Calculated properties

We ran LAK on In5NAs4 (space group I4/mmm, no. 139) (remark: doubtful: it includes the strain energy of another functional's geometry) and found that its formation energy is 0.09 eV/atom.
We ran MACE-MPA-0 (machine-learned potential) on intermetallic Ni2Sn3 (space group P-3m1, no. 164) and found that its formation energy is -0.08 eV/atom.
We ran MACE-MPA-0 (machine-learned potential) on ordered Al0.5Ga0.5N (space group P-3m1, no. 164) and found that its formation energy is -0.63 eV/atom.
We ran r2SCAN+D3(BJ) on Bi3AsS2Te4 (space group R3m, no. 160) and found that its formation energy is -0.20 eV/atom.
We ran MS2 on Mg4PdHg2 (space group R-3m) (remark: doubtful: it includes the strain energy of another functional's geometry) and found that its formation energy is -0.38 eV/atom.
We ran PET-MAD-S 1.6 (machine-learned potential) on BeCd3SeTe3 (space group Amm2, no. 38) and found that its formation energy is -0.58 eV/atom.
When TaMn4Mo5 (space group P4/mmm) is calculated with PBEsol, the formation energy is 0.11 eV/atom.
We ran PBEsol on Sc2TiN3 (scandium titanium nitride) (space group Cmmm, no. 65) and found that its formation energy is -2.01 eV/atom.
We ran r2SCAN on MoNbS4 (molybdenum niobium sulfide) (space group Pmma, no. 51) (remark: doubtful: it includes the strain energy of another functional's geometry) and found that its formation energy is -1.10 eV/atom.
When ordered SnS0.2Te0.8 (space group C2/m, no. 12) is calculated with PBEsol, the formation energy is -0.30 eV/atom.
When Ba2CoOsO6 (barium cobalt osmium oxide) (space group Fm-3m, no. 225) is calculated with r2SCAN (remark: doubtful: it includes the strain energy of another functional's geometry), the formation energy is -2.04 eV/atom.
When intermetallic MnAu3Ga (space group P21/m, no. 11) is calculated with r2SCAN, the formation energy is -0.22 eV/atom.
We ran r2SCAN on CoCrRhSe4 (cobalt chromium rhodium selenide) (space group Cm, no. 8) and found that its formation energy is -0.53 eV/atom.
When CsNiS2 (cesium nickel sulfide) (space group Immm, no. 71) is calculated with PBEsol, the formation energy is -0.66 eV/atom.
We ran HSE06+D3(BJ) on Hf2ZrNbS8 (hafnium zirconium niobium sulfide) (space group P3m1, no. 156) (remark: doubtful: it includes the strain energy of another functional's geometry) and found that its formation energy is -1.65 eV/atom.
We ran PET-OMat-S (machine-learned potential) on Cu2ZnSnS2Se2 (space group P1) and found that its formation energy is -0.43 eV/atom.
We ran r2SCAN+rVV10 on intermetallic Co5Pd3 (space group R3m, no. 160) (spin-polarized, FM) (remark: doubtful: it includes the strain energy of another functional's geometry) and found that its formation energy is 0.07 eV/atom.
We ran r2SCAN on Zr4C2PO (space group R-3m, no. 166) and found that its formation energy is -1.61 eV/atom.
We ran PBEsol on SrInAlSe4 (strontium indium aluminum selenide) (space group P4/nbm, no. 125) and found that its formation energy is -1.12 eV/atom.
We ran r2SCAN on CaSbO3 (space group C2/m, no. 12) and found that its formation energy is -2.23 eV/atom.
We ran SevenNet-l3i5 (machine-learned potential) on thallium hexafluoroantimonate (TlSbF6) (space group R-3, no. 148) and found that its formation energy is -2.35 eV/atom.
When YScSb (yttrium scandium antimonide) (space group P4/nmm, no. 129) is calculated with r2SCAN, the formation energy is -1.02 eV/atom.
When Cs3Nb2S11 (space group C2/c) is calculated with PBEsol, the formation energy is -0.93 eV/atom.
When CsMg3CdP3 (cesium magnesium cadmium phosphide) (space group Pmm2, no. 25) is calculated with PET-OMat-S (machine-learned potential), the formation energy is -0.56 eV/atom.